With rev-vdW-DF2, we obtain for solid Ti(C4H9Se)2(C5H5)2 (C4H9Se has SMILES CC(C)(C)[Se-]) (molecular crystal, C2/c, Z = 2 (primitive cell), ordered model of the disordered structure) a mean Ti-Se bond length of 2.551 Å, a mean Ti-C bond length of 2.398 Å, a smallest intermolecular H–H separation of 2.13 Å, a min. intermol. C-H dist. of 2.84 Å and a smallest intermolecular C–C separation of 3.52 Å.
With HSE06, we obtain for Sb on Si's site in α-quartz SiO2 [P3221] (charge 0, spin 1/2, about C1 symmetry, nucleus: O with 1 Si at 1.63 Å and 1 Sb at 1.99 Å, 1.99 Å from the atom with the most spin) (remark: the sign means little, as η is near 1) an oxygen-17 quadrupole coupling constant (QCC) of 4.83 MHz and an asymmetry of the EFG tensor of 0.99.
With r2SCAN-D4/SMD//B3LYP-D4, we obtain for the cleavage of the Ge–O bond by HF in water for the GeH2(SiH3)-OH cluster model of SiGe (3 additional explicit water molecules, 1 M etchant, associative mechanism) (remark: this method missed its lab check; no saddle was found, so a constrained structure stands in for it) a ΔG_TS2 relative to the free reactants (Ge-O breaking, T = 25 °C) of 18.4 kJ mol⁻¹.
With HSE06, we obtain for W-site Na in free-standing 2H-WS2 single layer (remark: a charge is only barely stable) a stable charge state, max. of 1 e and a lower limit of the stable charge-state range of -2 e.
With transition-state theory with Eckart tunneling on PBE0-D3(BJ)//ωB97X-D3(BJ), we obtain for the gas-phase silylation Pt(MeCp)(CH3)3 + SiH4 → Pt(SiH3)(CH3)3 + MeCpH (MeCpH: 1-methylcyclopentadiene) (remark: not checked against measurements) a common logarithm of the high-pressure limiting rate coefficient in cm³ molecule⁻¹ s⁻¹ at 100 °C of -30.9, a common logarithm of the high-pressure limiting rate coefficient in cm³ molecule⁻¹ s⁻¹ at 200 °C of -27.4, a common logarithm of the high-pressure limiting rate coefficient in cm³ molecule⁻¹ s⁻¹ at 300 °C of -25.0 and a common logarithm of the high-pressure limiting rate coefficient in cm³ molecule⁻¹ s⁻¹ at 400 °C of -23.3.
With ωB97M(2)//PBE0-D3(BJ), we obtain for the gas-phase reaction Zr(NMe2)3(OEt) → Zr(NMe2)3(OH) + C2H4 (remark: not checked against measurements) an enthalpy of reaction at 298 K of 65.0 kJ mol⁻¹.
With PBE0-D3(BJ)//ωB97X-D3(BJ), we obtain for gas-phase GaCl(NH2)2 fragmentation yielding GaCl(NH2) and NH2 (remark: not checked against measurements) a BDE at 0 K of 3.63 eV.
With optB88-vdW//rev-vdW-DF2, we obtain for adsorbed H atom on O-precovered Mo(110), O precoverage 6.2 × 10¹⁴ cm⁻² (surface cell area 1.12 nm²) (remark: the same calculation in rev-vdW-DF2 missed its lab check on clean surfaces) an E_form (ref. H2(g)) of -0.47 eV and a weakening of adsorption relative to the clean surface (positive if weaker) of 0.20 eV.
With RPBE at r2SCAN's lattice, we obtain for a C_O-Mg_Hf pair in HfZrO4 [Pc, no. 7] (polar orthorhombic phase, Hf and Zr in alternate (001) planes, charge +2, at a 3-fold site of O, C1 symmetry, local vibrational mode: the highest of 3, mainly a stretch of O-C) (remark: its lab check passed, but had no case like this) a harmonic wavenumber of 1279 1/cm.
With LC-ωPBE-D3(BJ)/SMD//B3LYP-D4, we obtain for the aqueous reaction NH2OH + SiH2(SiH3)2 → SiH(ONH2)(SiH3)2 + H2 (undissociated molecules at 1 mol/L in pure water, no explicit solvent) (remark: checked against only a few measurements) a reaction free energy at 25 °C of -29.1 kJ mol⁻¹.
With RPBE, we obtain for Si substituting for Al at the coincidence interface of RuAl(110) with Si-terminated 3C-SiC(111) (one impurity atom per 1.64 nm², near-coincidence match of 13:20 surface cells, in-plane rotation 16.1°, misfit accommodated by straining SiC 0.8% and -1.3%) (remark: the same calculation in r2SCAN missed its lab check; an idealized interface, with no sites tried inside the SiC) a Rice-Wang change in work of separation per solute atom, solute on the RuAl fracture surface (negative if embrittling) of 0.06 eV.
Calculations on CrB-type TaB (r2SCAN-optimized geometry with lattice parameters c < a < b) with r2SCAN + SOC yield a resistivity–mean free path product for transport along a, constant-λ approximation of 22.1 ×10⁻¹⁶ Ω m², a b-axis ρ₀λ figure of merit in the constant-mean-free-path approximation of 15.2 ×10⁻¹⁶ Ω m², a resistivity–mean free path product for transport along c, constant-λ approximation of 14.8 ×10⁻¹⁶ Ω m² and a resistivity scaling figure of merit ρλ (constant-λ approximation, from orientation-averaged σ) of 16.8 ×10⁻¹⁶ Ω m².
Calculations on RuO2* on Si-precovered Ru(0001), 15.7 Si nm⁻² (surface cell area 1.02 nm²) with optB88-vdW//rev-vdW-DF2 (remark: the same calculation in rev-vdW-DF2 missed its lab check on clean surfaces; the layer is metastable) yield an adsorption energy ΔE_ads (exothermic negative) of -6.35 eV and a weakening of adsorption relative to the clean surface (positive if weaker) of -1.39 eV.
Calculations on Mn_Zn in ZnO (charge +1, spin 2, about Cs symmetry, nucleus: Mn with 4 O at 1.88 to 1.94 Å, part of the defect and with the most spin) with HSE06 (remark: not checked against measurements) yield a ⁵⁵Mn quadrupole coupling constant C_Q of -57.7 MHz and an asymmetry of the EFG tensor of 0.04.
With r²SCAN, we obtain for an In atom (bonded to 5 O and 1 H; to 6 O without the defect; 1.90 Å from the defect) at an O vacancy holding one H (charge +1; as H on metal; the missing O was bonded to 2 In and 1 Ga; nearest metals In at 2.0 Å, In at 2.2 Å, Ga at 2.9 Å, In at 3.3 Å and In at 3.9 Å) in a-In–Ga–Zn–O with cation ratio In:Ga:Zn = 4:1:1 (remark: not checked against measurements; a learned potential made the glass; includes a lasting rearrangement of the glass; without the cell's charged background, about 0.2 eV higher per unit of positive charge; with the core hole its sign may differ) an In 1s binding energy shift in the initial-state approximation, relative to the In mean in the pristine film of 0.78 eV and a defect-induced initial-state shift in the In 1s binding energy of the same atom of 0.42 eV.
Calculations on gaseous GaH3(NHMe2) (name: (dimethylamine)trihydridogallium) with r2SCAN-D4//ωB97X-D3(BJ) (remark: not checked against measurements; the ion is at best metastable) yield an anion VDE (anion is a weakly bound complex of fragments) of 1.33 eV.
Calculations on antipolar orthorhombic (Pbca) HfO2 with N on 9.38% of the anion sites and compensating vacancies on 4.69% of the O sites (stress-free, Hf32O55N6 cell) with LDA (remark: not checked against measurements) yield an energy relative to the polar orthorhombic Pca2_1 phase of -12.8 meV per formula unit.
Calculations on the reaction Mo(N(CH3)2)(NH)* → Mo(N(CH3)2)* + NH* on Mo/N-terminated β-Mo2N(001) with rev-vdW-DF2 (remark: this method missed its lab check) yield an intrinsic activation energy of the surface step, from the adsorbed reactant of 1.49 eV.
With RPBE//rev-vdW-DF2, we obtain for the bond scission of adsorbed BH2Cl that gives BH2* and Cl* on cobalt (0001) (remark: not checked against measurements) a reaction energy at infinite separation of the adsorbed species of -0.22 eV.
With ωB97M-V//r2SCAN+rVV10, we obtain for Mo(C6H6)2 adsorbed on hydroxylated monoclinic HfO2(-111) with 2.3 × 10¹⁴ terminal and 2.3 × 10¹⁴ bridging OH per cm² (intact molecule, surface coverage 0.76 nm^-2) (remark: not checked against measurements) an adsorbate binding energy E_b (more negative = stronger binding) of -0.89 eV.
Calculations on wurtzite AlN with B on 8.33% of the cation sites ((0001) film at +2% biaxial strain, one quasi-random Al44B4N48 cell) with r2SCAN+rVV10 yield a mean in-plane Born effective charge of Al (plane normal to c) of 2.54 e, a mean Born effective charge of aluminum parallel to the c axis of 2.73 e, a mean in-plane Born effective charge of B (plane normal to c) of 2.40 e, a mean Born effective charge of boron parallel to the c axis of 2.31 e, a mean in-plane Born effective charge of N (plane normal to c) of -2.53 e and a mean Born effective charge of nitrogen parallel to the c axis of -2.70 e.
With PBEsol on r2SCAN+rVV10 geometries, we obtain for polar orthorhombic Pca2₁ Hf0.5Zr0.5O2 with La on an Hf site paired with a vacant O site at the 180° domain wall on (100) (with the tetragonal pattern reversed and the polar layers in register, cations ordered in planes that alternate along c, charge +1, defect at (0, 0, 0) and (0.25, -0.25, 0.25) of the non-polar parent's cell, 3-fold O site, one defect per 51 Å² of wall, wall moving with oxygen crossing the cation plane) (remark: not checked against measurements) a total barrier to moving the same area of domain wall with no defect present of 0.116 eV.
With DD-r2SCAN, we obtain for Bi on Si's site in beta-Si3N4 [P63/m] (net spin 1 μB at charge -2 and 0 μB at charge -3) (remark: it has rearranged away from the named sites; such values missed their lab check) a Franck–Condon shift d_FC in charge state -2, from the geometry of charge state -3 of 1.50 eV and a Franck–Condon shift d_FC in charge state -3, from the geometry of charge state -2 of 0.95 eV.
Calculations on Al in place of one Si atom 0.3 Å below the Ni/Si-terminated NiSi(111) surface (axes b < a < c) with RPBE on rescaled rev-vdW-DF2 geometries (remark: the same calculation in rev-vdW-DF2 missed its lab check on pure metals) yield an energy to replace one silicon atom with aluminum using the elemental solids as reservoirs of -0.14 eV and a solute segregation energy (zero at the corresponding site 4.9 Å deep, negative where this site is more stable) of -0.04 eV.